DFT results

When the reaction [C4H9S]* + SiH3(NSi2H6) → NSi2H6* + [C4H9S]SiH3 at a full inhibitor layer of butanethiol (bound by BuSH → C4H9S* + ½ H2; 6.1 per nm²), less one molecule per cell, on bare Cu(111) (1.48 nm² cell) is calculated with r²SCAN+rVV10 (remark: an unconfirmed saddle; other bonds change too), the q_Bader of the reacting Cu atom at the transition state is 0.28 e, the q_Bader of the reacting S atom at the transition state is -0.69 e, the q_Bader of the reacting Si atom at the transition state is 2.03 e and the q_Bader of the reacting N atom at the transition state is -2.19 e.